Simulation summary

crystal & case & functional & remark & shortest O–Ta bond [Å] & O-Ta bond length (max) [Å] & O–Mo(ads) bond length [Å] \\
\hline
amorphous Ta2O5 with 4.7 OH groups/nm² & surface O atom (bonded to 2 Ta, and to Mo of the adsorbate; 2.9 Å below the adsorbate-free surface's top heavy atom) beside intact adsorbed MoO2Cl2, areal coverage of 0.79 per square nanometer & r2SCAN+rVV10 & one small patch, and a learned potential made the glass; the surface is metastable, as it has a lower form & 1.93 & 2.05 & 2.39 \\